Calculated properties

orthorhombic AlN4Sc2Y (space group Pmmm, no. 47); DFT (PBEsol) (remark: without LO-TO splitting); highest Γ-point phonon frequency 636 cm-1
rhombohedral ordered Ga0.5In0.5S (space group R3m, no. 160); SCAN; computed lowest direct band-gap energy E_dir 1.499 eV